Simulation summary

Calculations on SnZnSi₂O₆ (R3) (in the SnZnGe₂O₆ lattice) with DFT-HSE06 yield an onset of strong absorption (10 per μm) of 4.386 eV, a reflectance at 589 nm of 9.545 %, a refractive index at 589 nm of 1.894, an extinction coefficient at 589 nm of 0.000, a refractive index at 193 nm of 2.011 and an extinction coefficient at 193 nm of 0.876.
With DFT-PBEsol, we obtain for Hf2TiNi4Ge4 (Immm) a density of states within about 0.4 eV of the Fermi level of 0.450 states/eV per atom, a shear modulus (Hill average) of 93.74 GPa, a Young's modulus (Hill average) of 238.3 GPa, a Poisson's ratio (Hill average) of 0.271, a longitudinal speed of sound in a polycrystal of 5.495 km/s and a transverse speed of sound in a polycrystal of 3.079 km/s.